First-principles data

A free-standing 2D crystal of ZrHf₄Se₁₀ (under an in-plane biaxial strain of +0.75%) was studied in LDA, where its ionization energy equals 5.9 eV.
Within PBEsol+D3, a free-standing 2D crystal of SnGeSe₄ is found to have an ionization energy of 5.7 eV.